{"compound": "wurtzite BeO", "space_group": "P63mc", "system": "-1% uniaxial strain along [1-100]", "method": "SG4", "theoretical Eg [eV]": 7.47, "observed": "unstrained BeO (P63mc): band gap 10.6 eV"}
{"compound": "WTiRuNi", "space_group": "Pmmm", "method": "optPBE-vdW", "theoretical Eg [eV]": 0.00}
{"compound": "Mo2Ti2S5Se3", "space_group": "P3m1, trigonal", "method": "HSE06+D3(BJ)", "theoretical Eg [eV]": 0.00}
{"compound": "Bi3Ga3Te4Se2", "space_group": "P-1, triclinic", "method": "evGW@r²SCAN", "theoretical Eg [eV]": 0.17}